Calculated properties

At the r2SCAN level, Al10BeO16 (R3m) shows a calculated density of 3.68 g/cc, an energy relative to competing phases of 53 meV atom⁻¹ and a cohesive energy (E_coh) of 6.39 eV per atom.
At the r²SCAN+rVV10 level, Ag2HgGeTe3S (Cm) shows a calculated density of 6.48 g/cc, an energy relative to competing phases of 37 meV atom⁻¹ and a cohesive energy (E_coh) of 2.84 eV per atom.
Experiment gives SiO2 (amorphous, quartz glass) a density of 2210 kg/m³ (293 K). Experiment gives SiO2 (cristobalite) a cohesive energy of 1845 kJ/mol. At the r2SCAN level, SiO2 (silicon(IV) oxide) (Ibam) shows a calculated density of 2.57 g/cc, an energy relative to competing phases of -386 meV atom⁻¹ and a cohesive energy (E_coh) of 6.47 eV per atom.
At the r²SCAN+rVV10 level, PtSrH4 (I4/mcm) shows a calculated density of 6.56 g/cc, an energy relative to competing phases of 117 meV atom⁻¹ and a cohesive energy (E_coh) of 3.41 eV per atom.
According to r2SCAN, Hf27N26 (Fm-3m) has a calculated density of 13.76 g/cc, an energy relative to competing phases of 37 meV atom⁻¹, a cohesive energy (E_coh) of 7.44 eV per atom and a density of states at the Fermi level of 0.29 per eV per atom.
At the r2SCAN level, CsAuP (C2/m) shows a calculated density of 6.49 g/cc, an energy relative to competing phases of 53 meV atom⁻¹ and a cohesive energy (E_coh) of 3.05 eV per atom.
According to r²SCAN+rVV10, AlScDy3S7 (P63) (nonmagnetic calculation) has a calculated density of 4.63 g/cc and a density of states at the Fermi level of 0.326 per eV per atom.
According to HSE06, BiLa4O4I (P4/mmm) has a calculated density of 6.75 g/cc and an energy relative to competing phases of 44 meV atom⁻¹.
According to PBEsol, Ta3Mo3N4 (Amm2) has a calculated density of 12.93 g/cc, an energy relative to competing phases of 48 meV atom⁻¹ and a density of states at the Fermi level of 0.31 per eV per atom.
At the r2SCAN level, Sn2TlTeSe2 (Imm2) shows a calculated density of 6.71 g/cc, a cohesive energy (E_coh) of 3.00 eV per atom and a density of states at the Fermi level of 0.237 per eV per atom.
At the r2SCAN level, Al3CuTb12 (Im-3m) shows a calculated density of 8.02 g/cc and a density of states at the Fermi level of 1.21 per eV per atom.
Experiment gives SrSc2O4 (Pnma) a density of 4.59 g/cm³. At the r2SCAN level, SrSc2O4 (Cmcm) shows a calculated density of 4.56 g/cc, an energy relative to competing phases of 32 meV atom⁻¹ and a cohesive energy (E_coh) of 6.65 eV per atom.